Relaxed structures from a DFT study of B on Si's site at the Si core of the 90° Shockley partial in SiC (F-43m)

They can include metastable forms and reference structures, such as a clean host or a free molecule. Learned potentials proposed many of the starting structures, and made any amorphous part.

The defect in the dipole's cell (BC288Si287, net moment 1 μB), relaxed in r2SCAN:
576
Lattice="15.0888 -15.1411 0.0158 16.9147 15.1411 -0.0209 0 0 12.3218" pbc="T T T"
Si 17.461 -12.284 0.013
C 12.054 -10.413 0.01
Si 13.836 -9.775 0.01
C 8.442 -7.88 0.017
C 13.822 -7.879 0.006
Si 15.608 -7.252 0.005
C 15.644 -5.362 0.004
C 20.928 -5.383 0.005
Si 22.701 -4.79 0.022
Si 6.604 -4.69 0.011
Si 17.431 -4.733 0.002
C 22.753 -2.903 0.023
C 27.846 -2.919 0.007
C 6.535 -2.793 0.006
Si 2.877 -2.195 0.013
Si 14.029 -2.194 0
C 2.622 -0.308 0.035
C 14.286 -0.312 0
Si 0.814 0.323 0.005
Si 6.083 0.373 0.031
C 11.053 2.185 -0.003
C 16.273 2.211 -0.004
C 27.268 2.158 0.005
Si 18.075 2.842 -0.007
Si 29.044 2.831 -0.006
Si 12.797 2.866 -0.003
C 12.852 4.741 0.004
C 18.151 4.733 0
C 23.548 4.683 0.028
Si 25.351 5.333 0.005
Si 14.62 5.365 0.001
Si 19.948 5.355 0.004
C 9.342 7.232 -0.003
C 14.631 7.246 0.005
C 19.966 7.254 0.002
Si 11.105 7.846 0.019
Si 16.397 7.884 -0.001
Si 21.756 7.89 0.007
C 11.082 9.71 0.047
C 16.362 9.772 -0.004
C 21.734 9.794 -0.003
Si 12.827 10.352 0.005
Si 18.127 10.408 -0.007
C 18.032 12.298 -0.014
Si 14.471 12.907 -0.017
B 11.145 0.55 0.064
Si 23.543 2.756 0.065
Si 24.523 -2.326 0.17
C 25.056 -0.501 0.606
Si 8.799 0.525 1.228
C 26.591 -0.494 1.316
C 9.405 -2.735 1.448
C 11.636 -0.224 1.444
C 13.053 -12.934 1.547
C 14.738 -10.404 1.549
C 20.032 -10.367 1.532
Si 16.506 -9.77 1.548
C 11.13 -7.883 1.547
C 16.491 -7.883 1.545
C 21.777 -7.884 1.538
Si 18.262 -7.25 1.544
Si 23.549 -7.3 1.549
Si 12.929 -7.248 1.547
C 18.292 -5.369 1.543
C 7.549 -5.296 1.548
C 12.964 -5.346 1.545
Si 20.067 -4.755 1.545
Si 9.366 -4.66 1.508
Si 14.771 -4.726 1.544
C 20.149 -2.87 1.539
C 14.877 -2.834 1.544
Si 16.693 -2.204 1.537
Si 11.314 -2.112 1.491
C 22.17 -0.383 1.488
C 16.929 -0.318 1.523
Si 13.447 0.341 1.525
Si 18.755 0.31 1.497
Si 30.175 0.312 1.512
C 3.265 2.229 1.535
C 13.638 2.222 1.537
C 18.957 2.199 1.527
C 8.451 2.317 1.472
Si 15.417 2.849 1.536
Si 20.792 2.804 1.532
Si 4.986 2.905 1.521
Si 10.222 2.905 1.511
C 15.491 4.735 1.541
C 20.845 4.709 1.542
C 26.243 4.668 1.539
C 10.225 4.765 1.529
Si 6.699 5.4 1.508
Si 11.987 5.37 1.542
Si 17.271 5.367 1.539
C 17.289 7.258 1.54
C 22.666 7.253 1.549
Si 13.746 7.868 1.546
Si 19.07 7.891 1.54
C 13.713 9.746 1.548
C 19.041 9.788 1.536
Si 15.462 10.394 1.536
Si 20.822 10.432 1.536
C 15.371 12.28 1.524
Si 17.11 12.93 1.524
C 16.89 14.822 1.519
Si 14.815 -12.294 1.551
Si 11.131 -9.801 1.552
Si 7.544 -7.23 1.559
C 23.543 -5.45 1.558
Si 25.292 -4.842 1.624
C 3.829 -2.811 1.556
Si 21.924 -2.275 1.553
Si 26.965 -2.331 1.554
Si 5.615 -2.144 1.569
C 5.352 -0.255 1.615
Si 3.488 0.345 1.565
Si 26.269 2.728 1.552
Si 22.653 5.329 1.567
C 11.988 7.235 1.555
C 25.264 -2.998 1.714
C 24.383 2.107 1.656
Si 23.918 0.231 1.869
C 9.095 -0.279 2.906
Si 8.599 -2.11 3.022
C 29.28 -0.336 3.012
Si 21.337 0.267 3.017
Si 27.402 0.265 2.964
Si 7.581 2.949 3.024
C 7.582 4.8 3.043
C 15.717 -12.925 3.09
Si 17.466 -12.285 3.094
C 12.05 -10.42 3.089
C 17.396 -10.401 3.088
Si 13.834 -9.779 3.088
Si 19.15 -9.76 3.082
C 8.442 -7.882 3.096
C 13.822 -7.883 3.086
C 19.132 -7.888 3.083
Si 15.607 -7.253 3.085
Si 20.896 -7.275 3.08
Si 10.236 -7.227 3.084
C 15.644 -5.364 3.083
C 20.904 -5.418 3.084
C 10.255 -5.298 3.07
Si 22.67 -4.849 3.091
Si 12.075 -4.685 3.076
Si 17.431 -4.734 3.082
Si 6.652 -4.638 3.094
C 22.676 -3.023 3.089
C 27.849 -2.904 3.102
C 12.15 -2.774 3.072
C 17.533 -2.847 3.078
C 6.646 -2.669 3.094
Si 2.869 -2.197 3.09
Si 14.01 -2.185 3.079
Si 19.323 -2.224 3.076
C 2.629 -0.306 3.088
C 14.252 -0.303 3.087
C 19.542 -0.336 3.054
Si 0.826 0.324 3.071
Si 16.081 0.326 3.072
Si 10.866 0.363 3.056
C 11.017 2.242 3.067
C 16.277 2.212 3.074
C 21.656 2.155 3.095
C 27.244 2.164 3.065
C 5.826 2.351 3.072
Si 18.081 2.84 3.071
Si 29.033 2.821 3.061
Si 12.79 2.856 3.076
C 12.846 4.735 3.083
C 18.156 4.734 3.077
C 23.545 4.682 3.128
Si 25.352 5.329 3.086
Si 9.349 5.385 3.068
Si 14.617 5.362 3.081
Si 19.954 5.357 3.081
C 9.342 7.242 3.078
C 14.629 7.244 3.085
C 19.976 7.264 3.08
Si 11.108 7.842 3.1
Si 16.396 7.882 3.08
Si 21.77 7.905 3.085
C 11.092 9.695 3.128
C 16.36 9.77 3.076
C 21.762 9.829 3.076
Si 12.827 10.356 3.094
Si 18.125 10.407 3.074
C 18.027 12.296 3.065
Si 14.466 12.916 3.056
Si 6.018 0.502 3.222
Si 23.531 2.757 3.185
Si 24.357 -2.35 3.267
C 23.843 -0.515 3.731
Si 8.109 0.511 4.264
C 22.302 -0.504 4.403
C 26.734 -0.381 4.548
C 13.039 -12.937 4.623
Si 14.809 -12.298 4.629
C 14.734 -10.407 4.629
C 20.031 -10.364 4.632
Si 11.149 -9.778 4.63
Si 16.504 -9.772 4.628
C 11.139 -7.869 4.623
C 16.488 -7.886 4.626
C 21.779 -7.882 4.621
Si 18.259 -7.254 4.623
Si 23.55 -7.29 4.635
Si 7.543 -7.231 4.637
Si 12.933 -7.239 4.622
C 18.286 -5.375 4.623
C 23.546 -5.434 4.643
C 7.549 -5.3 4.633
C 12.966 -5.338 4.615
Si 20.06 -4.768 4.622
Si 9.364 -4.661 4.623
Si 14.771 -4.723 4.62
C 20.134 -2.894 4.62
C 3.808 -2.832 4.625
C 14.877 -2.834 4.616
C 9.401 -2.732 4.62
Si 21.906 -2.332 4.611
Si 26.96 -2.273 4.632
Si 16.691 -2.203 4.616
Si 5.576 -2.146 4.631
Si 11.292 -2.143 4.642
C 16.921 -0.317 4.611
Si 3.421 0.335 4.649
Si 13.425 0.343 4.641
Si 18.731 0.315 4.597
Si 30.155 0.31 4.571
C 3.256 2.229 4.624
C 13.635 2.223 4.62
C 18.944 2.204 4.614
C 8.441 2.32 4.554
Si 15.42 2.847 4.615
Si 20.772 2.818 4.619
Si 26.339 2.808 4.637
Si 4.98 2.91 4.624
Si 10.197 2.902 4.602
C 15.492 4.735 4.62
C 20.838 4.719 4.626
C 26.279 4.713 4.622
C 10.217 4.766 4.61
Si 22.646 5.34 4.649
Si 6.701 5.399 4.595
Si 11.985 5.369 4.626
Si 17.273 5.365 4.618
C 11.988 7.235 4.638
C 17.289 7.256 4.619
C 22.663 7.259 4.63
Si 13.748 7.867 4.627
Si 19.069 7.886 4.62
C 13.717 9.741 4.627
C 19.037 9.78 4.614
Si 15.463 10.396 4.616
Si 20.815 10.421 4.615
C 15.371 12.287 4.602
Si 17.111 12.932 4.603
C 16.892 14.825 4.585
Si 25.302 -4.829 4.683
C 25.279 -2.977 4.739
C 5.165 -0.283 4.686
C 11.571 -0.262 4.675
C 24.557 2.141 4.741
Si 24.988 0.258 4.953
C 7.826 -0.284 5.969
Si 21.508 0.258 6.046
Si 8.32 -2.138 6.097
C 19.625 -0.338 6.099
C 29.363 -0.339 6.127
Si 16.085 0.324 6.148
Si 27.568 0.264 6.082
C 21.687 2.157 6.136
C 5.876 2.255 6.148
Si 7.59 2.933 6.107
C 7.58 4.788 6.13
Si 9.346 5.385 6.149
C 18.032 12.299 6.147
Si 14.472 12.908 6.144
C 15.71 -12.925 6.172
Si 17.459 -12.284 6.174
C 12.054 -10.412 6.171
C 17.396 -10.397 6.169
Si 13.836 -9.773 6.17
Si 19.149 -9.743 6.164
C 8.442 -7.88 6.178
C 13.821 -7.875 6.166
C 19.138 -7.87 6.164
Si 20.908 -7.256 6.162
Si 10.24 -7.237 6.164
Si 15.607 -7.25 6.166
C 15.641 -5.358 6.164
C 20.928 -5.383 6.166
C 10.27 -5.324 6.151
Si 22.702 -4.791 6.183
Si 6.601 -4.695 6.173
Si 12.087 -4.706 6.16
Si 17.43 -4.732 6.162
C 22.753 -2.904 6.184
C 27.846 -2.917 6.168
C 6.525 -2.804 6.168
C 12.189 -2.814 6.157
C 17.533 -2.842 6.158
Si 2.876 -2.195 6.174
Si 14.028 -2.192 6.159
Si 19.333 -2.221 6.151
C 2.618 -0.308 6.197
C 14.286 -0.31 6.158
Si 0.813 0.323 6.167
Si 6.053 0.36 6.184
C 16.275 2.212 6.157
C 27.268 2.159 6.166
C 11.072 2.347 6.155
Si 18.077 2.843 6.154
Si 23.542 2.756 6.225
Si 29.044 2.832 6.155
Si 12.825 2.899 6.161
C 18.152 4.734 6.161
C 23.548 4.683 6.189
C 12.868 4.765 6.166
Si 25.351 5.333 6.165
Si 14.629 5.378 6.163
Si 19.949 5.355 6.165
C 9.341 7.239 6.158
C 14.636 7.255 6.166
C 19.966 7.253 6.163
Si 11.105 7.85 6.18
Si 16.4 7.888 6.16
Si 21.755 7.888 6.168
C 11.082 9.713 6.208
C 16.364 9.775 6.157
C 21.731 9.79 6.158
Si 12.828 10.354 6.166
Si 18.128 10.409 6.154
Si 24.523 -2.326 6.331
Si 10.915 0.503 6.297
C 25.056 -0.501 6.767
Si 8.821 0.504 7.333
C 26.591 -0.494 7.477
C 9.41 -2.729 7.612
C 22.169 -0.383 7.648
C 8.451 2.317 7.63
C 13.054 -12.934 7.708
Si 14.816 -12.293 7.712
C 14.738 -10.403 7.71
C 20.033 -10.369 7.693
Si 11.131 -9.801 7.713
Si 16.507 -9.769 7.709
C 11.129 -7.882 7.708
C 16.491 -7.882 7.706
C 21.777 -7.884 7.699
Si 23.549 -7.3 7.713
Si 7.545 -7.229 7.72
Si 12.928 -7.245 7.709
Si 18.262 -7.25 7.704
C 23.544 -5.451 7.721
C 18.291 -5.368 7.703
C 7.55 -5.296 7.709
C 12.962 -5.341 7.709
Si 20.067 -4.754 7.705
Si 9.367 -4.658 7.67
Si 14.769 -4.724 7.706
C 20.148 -2.87 7.699
C 3.826 -2.813 7.718
C 14.874 -2.832 7.707
Si 21.923 -2.275 7.713
Si 26.966 -2.33 7.716
Si 16.692 -2.202 7.698
Si 5.612 -2.145 7.731
Si 11.337 -2.142 7.691
C 16.929 -0.316 7.685
Si 3.485 0.344 7.729
Si 13.496 0.331 7.719
Si 18.755 0.311 7.658
Si 30.176 0.313 7.674
C 3.262 2.229 7.697
C 13.647 2.221 7.701
C 18.958 2.199 7.688
Si 26.269 2.728 7.713
Si 20.792 2.804 7.694
Si 4.985 2.902 7.681
Si 10.202 2.945 7.689
Si 15.424 2.851 7.7
C 15.495 4.737 7.702
C 20.845 4.709 7.703
C 26.243 4.668 7.7
C 10.221 4.793 7.7
Si 22.653 5.329 7.728
Si 6.699 5.4 7.67
Si 11.99 5.38 7.705
Si 17.274 5.368 7.701
C 11.99 7.242 7.717
C 17.29 7.26 7.701
C 22.667 7.253 7.71
Si 13.748 7.872 7.708
Si 19.071 7.891 7.701
C 13.715 9.749 7.709
C 19.041 9.788 7.697
Si 15.463 10.395 7.697
Si 20.821 10.431 7.697
C 15.372 12.281 7.685
Si 17.111 12.931 7.686
C 16.892 14.823 7.683
Si 25.293 -4.841 7.786
C 5.341 -0.258 7.781
C 11.754 -0.293 7.76
C 24.383 2.107 7.817
C 25.264 -2.997 7.876
Si 23.918 0.231 8.029
C 9.105 -0.277 9.059
Si 27.402 0.265 9.125
C 12.05 -10.42 9.25
C 17.396 -10.402 9.249
Si 13.834 -9.779 9.249
Si 19.151 -9.761 9.243
C 13.822 -7.883 9.246
C 19.132 -7.888 9.244
Si 15.607 -7.253 9.245
Si 20.896 -7.276 9.241
Si 10.237 -7.226 9.245
C 15.644 -5.363 9.244
C 20.904 -5.418 9.245
C 10.257 -5.298 9.232
Si 17.43 -4.734 9.243
C 22.676 -3.022 9.249
C 17.533 -2.846 9.239
Si 19.323 -2.224 9.236
Si 8.606 -2.102 9.187
C 19.543 -0.335 9.215
C 29.279 -0.336 9.173
Si 0.829 0.324 9.236
Si 16.097 0.325 9.247
Si 21.338 0.267 9.178
C 11.017 2.238 9.219
C 16.282 2.212 9.238
C 27.244 2.164 9.226
C 5.826 2.348 9.232
Si 18.083 2.841 9.234
Si 29.033 2.821 9.222
Si 7.581 2.947 9.177
Si 12.789 2.854 9.236
C 12.847 4.734 9.243
C 18.157 4.735 9.239
C 7.581 4.799 9.205
Si 25.352 5.33 9.248
Si 9.348 5.385 9.242
Si 14.617 5.362 9.242
Si 19.955 5.358 9.243
C 9.341 7.242 9.247
C 14.629 7.244 9.245
C 19.976 7.264 9.241
Si 16.396 7.882 9.241
Si 21.771 7.906 9.246
C 16.361 9.771 9.238
C 21.763 9.83 9.237
Si 18.125 10.407 9.235
C 18.028 12.297 9.227
Si 14.466 12.916 9.217
C 15.718 -12.925 9.252
Si 17.468 -12.286 9.256
C 8.442 -7.882 9.257
Si 22.67 -4.849 9.253
Si 12.077 -4.688 9.253
Si 6.654 -4.637 9.255
C 27.849 -2.904 9.263
C 12.157 -2.783 9.267
C 6.648 -2.669 9.254
Si 2.871 -2.198 9.252
Si 14.019 -2.184 9.252
C 2.635 -0.306 9.257
C 14.288 -0.304 9.274
Si 10.877 0.354 9.289
C 21.656 2.156 9.256
Si 23.532 2.757 9.346
C 23.545 4.682 9.289
Si 11.108 7.842 9.264
C 11.092 9.696 9.29
Si 12.827 10.356 9.255
Si 24.356 -2.35 9.428
Si 6.03 0.499 9.381
C 23.843 -0.515 9.892
Si 8.131 0.515 10.413
C 22.302 -0.504 10.564
C 26.733 -0.381 10.709
Si 30.154 0.31 10.732
C 8.437 2.321 10.709
C 16.892 14.825 10.747
C 13.039 -12.937 10.784
Si 14.81 -12.299 10.79
C 14.734 -10.407 10.79
C 20.032 -10.365 10.793
Si 11.149 -9.778 10.791
Si 16.504 -9.773 10.789
C 11.14 -7.87 10.784
C 16.488 -7.886 10.786
C 21.779 -7.882 10.783
Si 18.259 -7.255 10.783
Si 23.549 -7.289 10.8
Si 7.544 -7.23 10.798
Si 12.934 -7.243 10.785
C 18.287 -5.376 10.784
C 23.545 -5.434 10.806
C 7.551 -5.298 10.794
C 12.97 -5.346 10.782
Si 20.06 -4.768 10.783
Si 25.301 -4.83 10.844
Si 9.367 -4.658 10.785
Si 14.774 -4.726 10.784
C 20.134 -2.894 10.78
C 3.812 -2.829 10.786
C 14.883 -2.838 10.783
C 9.405 -2.733 10.784
Si 21.906 -2.331 10.771
Si 26.96 -2.274 10.793
Si 16.695 -2.203 10.78
Si 5.583 -2.147 10.792
Si 11.292 -2.111 10.834
C 16.934 -0.318 10.781
Si 3.435 0.336 10.816
Si 13.42 0.344 10.813
Si 18.737 0.314 10.763
C 3.26 2.229 10.787
C 13.633 2.222 10.781
C 18.946 2.204 10.777
Si 15.417 2.846 10.777
Si 20.773 2.819 10.781
Si 26.339 2.808 10.798
Si 4.984 2.909 10.783
Si 10.205 2.857 10.777
C 10.221 4.738 10.78
C 15.49 4.733 10.781
C 20.838 4.72 10.788
C 26.279 4.713 10.783
Si 22.646 5.341 10.81
Si 6.701 5.399 10.756
Si 11.981 5.36 10.787
Si 17.272 5.364 10.78
C 11.986 7.228 10.799
C 17.288 7.255 10.781
C 22.664 7.26 10.791
Si 13.746 7.863 10.787
Si 19.069 7.887 10.781
C 13.716 9.738 10.788
C 19.038 9.781 10.775
Si 15.462 10.395 10.777
Si 20.817 10.423 10.775
C 15.37 12.285 10.763
Si 17.111 12.932 10.764
C 25.278 -2.977 10.9
C 5.192 -0.282 10.859
C 11.542 -0.21 10.948
C 24.557 2.141 10.902
Si 24.987 0.258 11.114
C 7.918 -0.272 12.142
Si 21.51 0.258 12.209
Si 27.567 0.263 12.243
C 15.711 -12.926 12.333
C 17.396 -10.397 12.33
Si 19.149 -9.743 12.325
C 19.137 -7.87 12.325
Si 20.907 -7.256 12.323
Si 10.241 -7.237 12.325
C 10.271 -5.326 12.312
Si 12.088 -4.707 12.322
C 12.193 -2.819 12.32
C 17.537 -2.845 12.321
Si 19.335 -2.222 12.313
Si 8.338 -2.142 12.26
C 19.63 -0.339 12.262
C 29.362 -0.339 12.288
Si 16.084 0.322 12.312
C 21.688 2.157 12.298
C 5.882 2.259 12.311
Si 7.594 2.936 12.261
C 7.582 4.788 12.291
Si 9.35 5.375 12.309
